Compound & Symmetry & System & Functional & Remark & Result \\
\hline
(100) ordered Ba$_{0.5}$Sr$_{0.5}$Si$_2$ surface & I$\bar{4}$m2 & 9.0 Å thin film & vdW-DF-cx & - & density of states within about 0.2 eV of the Fermi level 0.360 states/eV per atom \\
FeCo & Cmmm & - & LDA & doubtful: it includes the strain energy of another functional's geometry & formation energy 0.1 eV per atom \\